Calculated properties

Q: What does r2SCAN give for hexagonal Fe5Sc [P6/mmm, No. 191] (+1.5% shear deformation between [1-100] and [11-20])?
A: The net magnetic moment μ is 1.96 μB/atom.

Q: What does PBEsol give for RhCo3Ni2 [Amm2]?
A: The mean atomic volume is 11.1 Å3/atom.